First-principles data

BaTeF₆ (space group P2₁2₁2₁) by r2SCAN → modulus of rigidity 20 GPa, E 51 GPa
cubic Li₂S, (110) slab by r2SCAN → specific surface energy 0.53 J m⁻²
LaThGe₂MoN₇ (space group Cmm2), (221) slab by r2SCAN (remark: may be polar) → specific surface energy 1.29 J m⁻²
WRe (space group P4/nmm), (001) slab by PBEsol → specific surface energy 3.30 J m⁻²
ordered In₀.₅Al₀.₅Te (space group I4/mcm) by HSE06 → theoretical smallest direct gap 0.26 eV, theoretical Eg (with SOC) 0.18 eV
CaLa₅ (space group C2/m) by r2SCAN → crystallographic density Dx 5.38 g/cm^3, cohesive energy of the solid 3.58 eV atom⁻¹, density of states at the Fermi level 1.317 per eV per atom
MgPtGe (space group F4̄3m) by PBEsol → atomic volume 18.3 Å3/atom
Mo₂N (space group I4₁/amd), (001) slab by r2SCAN → specific surface energy 1.96 J m⁻²
W₃N (space group R3̄c), (101̄1) slab by r2SCAN → specific surface energy 2.88 J m⁻²
CsRb₂VTe₄ (space group Cmc2₁) by r2SCAN+rVV10 → theoretical E_gap 0.97 eV
Ge₃O₃N₂ (space group Cmc2₁), wavelength: 248, thickness: 2000, diameter: 50, bias: 3, gap: HSE06, bands: semilocal by AMSET (on r2SCAN's bands) → electron mobility (μe) in the PD 104.9 cm2/V·s, hole mobility in the photodiode 4.9 cm2/V·s
PmCu₂BS₄ (space group I4̄2m), (103) slab by r2SCAN → specific surface energy 0.63 J m⁻²
CsGeH₃ (space group R3m) by r2SCAN → ε_elec from r2SCAN 4.01
Ba3AgHgSb3 (space group P-6) by r2SCAN → crystallographic density Dx 6.26 g/cm^3, energy relative to competing phases 36 meV atom⁻¹, cohesive energy of the solid 3.10 eV atom⁻¹
BiMgSeI3 (space group P3m1) by r2SCAN+rVV10 → crystallographic density Dx 5.55 g/cm^3, energy relative to competing phases 6 meV atom⁻¹, cohesive energy of the solid 2.75 eV atom⁻¹
ErIrBe₄ (space group F4̄3m) by r2SCAN → crystallographic density Dx 9.38 g/cm^3, energy relative to competing phases 18 meV atom⁻¹
Fe₂Ni (space group I4/mmm) by r2SCAN → crystallographic density Dx 8.15 g/cm^3, energy relative to competing phases 62 meV atom⁻¹, cohesive energy of the solid 4.68 eV atom⁻¹, density of states at the Fermi level 1.08 per eV per atom
Ca5Ge2N6 (space group C2/m), (20-1) surface by r2SCAN → specific surface energy 0.98 J m⁻²
MnP-type PtGe by r2SCAN → modulus of rigidity 63 GPa, E 167 GPa
MgAu₂O₄ (space group C2/c), temperature: 300 by Boltzmann equation in r2SCAN → lattice thermal conductivity (κxx + κyy + κzz)/3 at 300 K in r2SCAN 5.72 W/m-K, smallest eigenvalue of the κL tensor at 300 K (r2SCAN-BTE) 4.85 W/m-K, ratio of maximum to minimum directional lattice thermal conductivity at 300 K from the Boltzmann transport equation with the r2SCAN functional 1.50, mean phonon Γ/ω (r2SCAN, 300 K) 2.4 %, off-diagonal share of the lattice thermal conductivity at 300 K from r2SCAN Boltzmann transport 5.23 %
FeCo₂Ni₃Pt₃ (space group C2) by phonons alone in PBEsol, with the spins held in order, at 300 K → resistivity due to electron-phonon scattering at 300 K 3.95 μΩ cm, phonon-limited electron mean free path at 300 K 45.9 nm
NiSeS (space group F4̄3m) by r2SCAN+rVV10, at 300 K with vibrations → equilibrium volume at 300 K (r2SCAN + phonons) 18.37 Å3/atom
InAsF6 (space group R-3) by the Bethe-Salpeter equation (on r2SCAN's bands) → Eb^BSE (lowest singlet exciton) 1.217 eV, ΔEST 824.7 meV, polarization-maximized oscillator strength of the lowest bright excitonic transition 4.3 per nm³, first bright exciton's total oscillator strength 1.42 per nm³, energy difference ΔE between the first non-dark singlet state and the lowest singlet state 0.000 meV, E(first bright exciton) − E(S1) 0.000 meV
Ag2HgSiTe4 (space group I-4), temperature: 300, bands: hse06, carriers: electrons, doping: 19 by phonons at Γ and the response to a field (r2SCAN) → AMSET input static dielectric constant ε0 15.5, effective POP energy 10 meV